First-principles data

PET-OMat-S (machine-learned potential) predicts that Cd substituting for In in InCu₂Ni (P4/mmm, #123) (1 out of 8) has a substitution energy of 0.3 eV.
r²SCAN+D3(BJ) gives P substituting for S (site 2 of 2) in GaIn₇Se₆S₂ (Pm, #6) (1 out of 4) a substitution energy of 2.1 eV.
PBEsol gives N substituting for O (next to 1 Be) in BeK₂O₂ (P2₁/c, #14) (1 out of 16) a substitution energy of 5.3 eV.
HSE06+D3(BJ) predicts that Bi substituting for Te (site 2 of 3) in NbHf₂S₃Te₃ (P3m1, #156) (1 out of 12) (remark: doubtful: it includes the strain energy of another functional's geometry) has a substitution energy of 1.3 eV.
rVV10 gives Fe substituting for Sn (3-fold site) in Sn₃O₄ (P2₁/c, #14) (1 out of 12) a substitution energy of 1.9 eV.
PBEsol gives Na substituting for Sn in D019 Ti3Sn (P63/mmc) (1 in 6) a substitution energy of 4.1 eV.
PBEsol predicts that As substituting for Ge (site 1 of 4) in Ni₂YLaGe₄ (C2, #5) (1 out of 16) has a substitution energy of -0.2 eV.
r2SCAN predicts that Cu substituting for Mg in Mg3RhPd2Ga3 (P-62m) (1 in 9) has a substitution energy of 0.9 eV.
r²SCAN+rVV10 gives Cr substituting for vanadium in WV₂ (I4/mmm, #139) (1 out of 18) a substitution energy of 0.2 eV.
HSE06 predicts that Zn substituting for In in FeInB₂O₆ (R-3, #148) (1 out of 4) (remark: not the ground state; doubtful: it includes the strain energy of another functional's geometry) has a substitution energy of 3.1 eV.
r2SCAN gives Ru substituting for Ta in L12 Rh₃Ta (1 out of 8) a substitution energy of 3.5 eV.
r2SCAN gives Al substituting for Ge (4-fold site) in Sr2ScIr4Ge3 (P-4m2) (1 in 12) a substitution energy of -0.4 eV.
r2SCAN predicts that Ru substituting for Rh in Cu₅Pd₂Rh (Fmmm, #69) (1 out of 4) has a substitution energy of 0.9 eV.
MS-B86bl predicts that Re substituting for Cr (12-fold site) in Cr₂₃C₆ (Fm-3m, #225) (1 out of 23) has a substitution energy of 0.4 eV.
HSE06 predicts that Au substituting for Pd (site 2 of 2) in D022 Pd₃Ta (1 out of 27) has a substitution energy of 0.7 eV.
r²SCAN+D3(BJ) gives Zn substituting for Cu in SrCu4As2 (P42/mnm) (1 in 16) a substitution energy of 0.0 eV.